Computed values

Compound	Symmetry	Functional	Remark	Result
Ag2CuTaTe4	P-42m, #111	r²SCAN+D3(BJ)-ATM	-	directional harmonic mean hole mass ⟨1/m_h*⟩⁻¹ 0.569 m0
GaInN6Y4	P2/m, #10	LMBJ	doubtful	directional harmonic mean hole mass ⟨1/m_h*⟩⁻¹ 0.839 m0
AgI2Rb3	Immm, #71	WC	-	directional harmonic mean hole mass ⟨1/m_h*⟩⁻¹ 1.884 m0
CdF6RbY	P312, #149	r2SCAN	doubtful	directional harmonic mean hole mass ⟨1/m_h*⟩⁻¹ 8.476 m0
AsFeNb	F-43m, #216	PBEsol	-	directional harmonic mean hole mass ⟨1/m_h*⟩⁻¹ 0.897 m0; Hill shear modulus 103.4 GPa; isotropic Young's modulus in the Voigt–Reuss–Hill (VRH) scheme 266.2 GPa; elastic tensor component C11 356.4 GPa; elastic tensor component C12 135.0 GPa
YScAg2S4	Cmm2	r²SCAN+rVV10	-	directional harmonic mean hole mass ⟨1/m_h*⟩⁻¹ 0.602 m0; mixing energy relative to YAgS2 and ScAgS2 in the P-421m structure 4.331 meV/atom
Ag2BeGeSe4	I-4, #82	PBEsol	-	directional harmonic mean hole mass ⟨1/m_h*⟩⁻¹ 0.210 m0; Hill shear modulus 19.81 GPa; isotropic Young's modulus in the Voigt–Reuss–Hill (VRH) scheme 53.81 GPa; elastic tensor component C11 86.37 GPa; elastic tensor component C12 56.88 GPa
Bi2CsKO4	C2, #5	r2SCAN	-	directional harmonic mean hole mass ⟨1/m_h*⟩⁻¹ 1.941 m0; highest Γ-point phonon frequency of the simulation cell 558.9 cm⁻¹; mixing energy relative to KBiO2 and CsBiO2 in the C2/c structure 27.52 meV/atom